r2SCAN+rVV10 predicts that C3TiV3 (space group #160) (+3% biaxial strain in the (0001) plane, other dimensions held) has a calculated VBM–CBM gap of 0.00 eV.
rSCAN gives Ge5Si5Sn4 (space group #160) a calculated VBM–CBM gap of 0.00 eV.